First-principles data

We ran HISS on a substitutional nickel dopant in α-Ge (net spin 2 μB at charge 0 and 1 μB at charge -1) (remark: the spin is unsure; this method missed its lab check) and found that its (-1/0) charge transition level above the VBM is 0.14 eV and its (-1/0) charge transition level below the CBM is 0.92 eV. In experiments on Ge (Fd-3m), the defect level above the valence band is 0.22 eV (for Ni, deep acceptor) and the defect level below the conduction band is 0.31 eV (for Ni, acceptor).

When an adatom of O on free-standing monolayer GeS (puckered) is calculated with HSE (remark: the defect holds the carrier little better than the perfect sheet does; the carrier is lower when delocalised; the same atoms are lower as another defect; one charge is never the lowest in HSE06 (negative U); such values missed their lab check), the (0/+1) charge transition level above the VBM is -0.45 eV, the (0/+1) charge transition level below the CBM is 2.91 eV and the charge-state transition energy E(+1/0) on the absolute vacuum scale is -6.04 eV.

When a molybdenum interstitial defect in YAG (Y3Al5O12) is calculated with HSE (remark: a lower state may be missing; less sure for a partly filled d or f shell; the host's gap may be too narrow; this method missed its lab check), the (+1/+2) charge transition level above the VBM is 4.72 eV, the (+1/+2) charge transition level below the CBM is 1.58 eV, the (0/+1) charge transition level above the VBM is 5.25 eV and the (0/+1) charge transition level below the CBM is 1.04 eV.

When Mg on W's site in 2H-WS2 (space group P63/mmc) is calculated with G0W0@r2SCAN + r2SCAN+rVV10 relaxation energies (remark: a doubtful quasiparticle; not converged with the cell's size; not checked against measurements), the (-2/-1) charge transition level above the VBM is 0.99 eV.

When the N_O defect in a-In-Ga-Zn-O with a cation ratio of In:Ga:Zn = 2:1:2 (at an O site originally bonded to Ga at 1.94 Å, Zn at 1.98 Å, Zn at 1.99 Å, In at 2.22 Å) is calculated with r²SCAN (remark: a learned potential made the glass; not checked against measurements, and a related check on crystals missed; one site in one model; includes a lasting rearrangement of the glass), the (-1/+1) charge transition level above the VBM is 0.79 eV.

When Sb on In's site beside a vacancy of Se in free-standing monolayer InSe is calculated with r2SCAN+rVV10 (remark: such values missed their lab check), the (+1/+2) charge transition level above the VBM is 0.05 eV, the (+1/+2) charge transition level below the CBM is 2.03 eV, the charge-state transition energy E(+2/+1) on the absolute vacuum scale is -6.22 eV, the (0/+1) charge transition level above the VBM is 0.49 eV, the (0/+1) charge transition level below the CBM is 1.58 eV and the charge-state transition energy E(+1/0) on the absolute vacuum scale is -5.78 eV.

We ran HSE on molybdenum incorporated on the gallium sublattice in wurtzite GaN (space group P63mc, hexagonal) (net spin 0 μB at charge +3 and 1 μB at charge +2) and found that its (+2/+3) charge transition level above the VBM is 0.85 eV and its (+2/+3) charge transition level below the CBM is 2.36 eV.

We ran rev-vdW-DF2 on a vacancy of S beside a vacancy of S in free-standing monolayer PdS2 (pentagonal) (remark: such values missed their lab check) and found that its (0/+1) charge transition level above the VBM is -0.17 eV, its (0/+1) charge transition level below the CBM is 1.47 eV, its charge-state transition energy E(+1/0) on the absolute vacuum scale is -5.95 eV, its (-1/0) charge transition level above the VBM is 1.16 eV, its (-1/0) charge transition level below the CBM is 0.14 eV and its charge-state transition energy E(0/-1) on the absolute vacuum scale is -4.62 eV.

When a scandium interstitial defect in diamond cubic Si (in its lowest form at each charge) is calculated with HSE, the (+2/+3) charge transition level above the VBM is 0.11 eV, the dε(+3/+2)/dP, referenced to the VBM is -12 meV/GPa and the pressure derivative of the (+3/+2) level depth below the conduction-band minimum is -6 meV/GPa.

When interstitial N in BN (space group F-43m) (in its lowest form at each charge) is calculated with HSE (remark: not checked against measurements), the (0/+1) charge transition level above the VBM is 1.76 eV, the dε(+1/0)/dP, referenced to the VBM is 1 meV/GPa and the pressure derivative of the (+1/0) level depth below the conduction-band minimum is 2 meV/GPa.

When scandium incorporated on the magnesium sublattice in MgO (space group Fm-3m, cubic) (in its lowest form at each charge) is calculated with r²SCAN (remark: not checked against measurements), the (0/+1) charge transition level above the VBM is 5.55 eV, the dε(+1/0)/dP, referenced to the VBM is 11 meV/GPa and the pressure derivative of the (+1/0) level depth below the conduction-band minimum is 50 meV/GPa.

When platinum incorporated on the gallium sublattice in alpha-Ga2O3 (space group R-3c, rhombohedral) is calculated with G0W0@r2SCAN + r2SCAN relaxation energies (remark: spin-orbit coupling matters here, and is left out; less sure for a partly filled d or f shell; the host's gap may be too narrow; not converged with the cell's size; not checked against measurements), the (+1/+2) charge transition level above the VBM is 0.56 eV.

We ran HSE on Er on C's site in 3C-SiC (space group F-43m) (remark: a less sure level; a charge may not be stable; not checked against measurements; 4f levels left out) and found that its (+3/+4) charge transition level above the VBM is 0.27 eV and its (+3/+4) charge transition level below the CBM is 1.96 eV.

When interstitial O in amorphous In-Ga oxide (In:Ga = 1:5) (at a site where it rests at charge 0 as a peroxide ion, with O bonded to Ga at 1.85 Å, Ga at 2.34 Å, and O bonded to Ga at 1.96 Å, In at 2.18 Å) is calculated with HSE (remark: a learned potential made the glass; not checked against measurements, and a related check on crystals missed; one site in one model; includes a lasting rearrangement of the glass), the (-2/0) charge transition level above the VBM is 1.77 eV.

When molybdenum incorporated on the beryllium sublattice in bromellite (BeO) is calculated with r2SCAN with HSE06 band edges (remark: not converged with the cell's size; less sure for a partly filled d or f shell; an unsure finite-size correction; a charge may not be stable; the host's gap may be too narrow), the (-4/-3) charge transition level above the VBM is 8.82 eV and the (-4/-3) charge transition level below the CBM is 0.75 eV.

We ran G0W0@r2SCAN + r2SCAN relaxation energies on a silver interstitial defect in alpha-Si3N4 (remark: a lower state may be missing; less sure for a partly filled d or f shell; a charge may not be stable; the host's gap may be too narrow; not converged with the cell's size; not checked against measurements) and found that its (0/+1) charge transition level above the VBM is 5.21 eV and its (-1/0) charge transition level above the VBM is 5.26 eV.

We ran DD-RSH-CAM on palladium incorporated on the aluminum sublattice in wurtzite AlN (space group P63mc, hexagonal) (remark: less sure for a partly filled d or f shell) and found that its (-2/-1) charge transition level above the VBM is 4.17 eV, its (-2/-1) charge transition level below the CBM is 2.22 eV, its (-3/-2) charge transition level above the VBM is 5.20 eV and its (-3/-2) charge transition level below the CBM is 1.19 eV.

We ran r2SCAN+rVV10 + spin-orbit coupling on Mo on Te's site beside a vacancy of Te in the same plane in free-standing monolayer 2H-MoTe2 (remark: the same atoms are lower as another defect; such values missed their lab check) and found that its (0/+1) charge transition level above the VBM is -0.01 eV, its (0/+1) charge transition level below the CBM is 1.05 eV, its charge-state transition energy E(+1/0) on the absolute vacuum scale is -4.96 eV, its (-1/0) charge transition level above the VBM is 0.62 eV, its (-1/0) charge transition level below the CBM is 0.42 eV and its charge-state transition energy E(0/-1) on the absolute vacuum scale is -4.32 eV.

When the O adatom on the Se side of free-standing monolayer Janus 2H-MoSSe is calculated with HSE (remark: such values missed their lab check), the (-1/0) charge transition level above the VBM is 2.48 eV, the (-1/0) charge transition level below the CBM is -0.37 eV and the charge-state transition energy E(0/-1) on the absolute vacuum scale is -3.59 eV.

We ran r²SCAN on a silver interstitial defect in alpha-quartz SiO2 (space group P3221, trigonal) (in its lowest form at each charge) (remark: one charge would lose its carrier to a band; not checked against measurements) and found that its (+1/+2) charge transition level above the VBM is -0.39 eV, its dε(+2/+1)/dP, referenced to the VBM is 59 meV/GPa and its pressure derivative of the (+2/+1) level depth below the conduction-band minimum is 34 meV/GPa.

When nickel incorporated on the germanium sublattice in rutile GeO2 (space group P42/mnm, tetragonal) (in its lowest form at each charge) is calculated with HSE (remark: not checked against measurements), the (-2/-1) charge transition level above the VBM is 2.25 eV, the dε(-1/-2)/dP, referenced to the VBM is 26 meV/GPa and the pressure derivative of the (-1/-2) level depth below the conduction-band minimum is 27 meV/GPa.

When C on Sb's site in rhombohedral Sb2Te3 (space group R-3m) is calculated with DD-RSH-CAM (remark: an unsure finite-size correction; spin-orbit coupling matters here, and is left out; a charge may not be stable; this method missed its lab check), the (0/+1) charge transition level above the VBM is 0.01 eV, the (0/+1) charge transition level below the CBM is 0.27 eV, the (-1/0) charge transition level above the VBM is 0.13 eV and the (-1/0) charge transition level below the CBM is 0.15 eV.

We ran HSE on arsenic incorporated on the zirconium sublattice in ordered PbZr0.5Ti0.5O3 (space group R3m, rhombohedral) (remark: the host's gap is unsure; this method missed its lab check) and found that its (-1/+1) charge transition level above the VBM is 2.05 eV and its (-1/+1) charge transition level below the CBM is 1.88 eV.

We ran rev-vdW-DF2 on Os substitutional at the Pt site of freestanding single-layer 1T-PtSe2 (remark: such values missed their lab check) and found that its (-2/-1) charge transition level above the VBM is 1.83 eV, its (-2/-1) charge transition level below the CBM is -0.53 eV and its charge-state transition energy E(-1/-2) on the absolute vacuum scale is -4.03 eV.

We ran HSE on manganese incorporated on the tungsten sublattice in 2H-WSe2 (remark: less sure for a partly filled d or f shell; a charge may not be stable; this method missed its lab check) and found that its (-2/-1) charge transition level above the VBM is 1.23 eV and its (-2/-1) charge transition level below the CBM is 0.28 eV.

We ran HSE on carbon incorporated on the boron sublattice in Al7BN8 (space group Cm, monoclinic) (an ordered alloy) (remark: the host's gap may be too narrow; this method missed its lab check) and found that its (0/+1) charge transition level above the VBM is 3.13 eV, its (0/+1) charge transition level below the CBM is 1.93 eV, its (-1/0) charge transition level above the VBM is 3.93 eV and its (-1/0) charge transition level below the CBM is 1.13 eV.

When Si on Hf's site next to a vacancy of O in HfO2 (space group Pca21) (in its lowest form at each charge) is calculated with r²SCAN (remark: its two charges lie on unlike sites or axes; not checked against measurements), the (+1/+2) charge transition level above the VBM is 3.21 eV, the dε(+2/+1)/dP, referenced to the VBM is -45 meV/GPa and the pressure derivative of the (+2/+1) level depth below the conduction-band minimum is 56 meV/GPa.

When a molybdenum interstitial defect in bixbyite In2O3 (space group Ia-3, cubic) is calculated with DD-RSH-CAM (remark: a lower state may be missing; less sure for a partly filled d or f shell; the host's gap may be too wide; this method missed its lab check), the (+4/+5) charge transition level above the VBM is 1.69 eV, the (+4/+5) charge transition level below the CBM is 1.99 eV, the (+3/+4) charge transition level above the VBM is 2.08 eV and the (+3/+4) charge transition level below the CBM is 1.60 eV.

We ran G0W0@r2SCAN + r2SCAN relaxation energies on phosphorus incorporated on the fluorine sublattice in rhombohedral YOF (space group R-3m, rhombohedral) (remark: the host's gap may be too narrow; not converged with the cell's size; not checked against measurements) and found that its (0/+2) charge transition level above the VBM is 3.97 eV.

When gallium incorporated on the aluminum sublattice in alpha-Al2O3 (net spin 1 μB at charge +1 and 0 μB at charge 0) is calculated with DD-r2SCAN, the (0/+1) charge transition level above the VBM is 1.16 eV and the (0/+1) charge transition level below the CBM is 8.99 eV.

When interstitial As in Ge4Se3S (space group P-1) (an ordered alloy) is calculated with HSE (remark: a lower state may be missing; a charge may not be stable; this method missed its lab check), the (+1/+3) charge transition level above the VBM is 0.20 eV and the (+1/+3) charge transition level below the CBM is 1.27 eV.

When a silicon interstitial defect in polar orthorhombic ZrO2 is calculated with HSE (remark: a lower state may be missing; the host's gap may be too narrow; this method missed its lab check), the (+2/+4) charge transition level above the VBM is 4.07 eV and the (+2/+4) charge transition level below the CBM is 1.46 eV.